formula  space group  theory  spin polarization of the current (negative for minority spin) [%]  rms Fermi velocity [10⁵ m/s]  minimum plasma energy ħω_p over all directions [eV]  resistivity–mean free path product [10⁻¹⁶ Ω m²]  ρ$_{0λ}$ along the optimal transport axis [10⁻¹⁶ Ω m²]  highest ρλ among the transport axes [10⁻¹⁶ Ω m²]
CuHoSb$_2$  P4/nmm, No. 129  r²SCAN+rVV10  0.0  9.10  2.71  18.6  14.3  45.7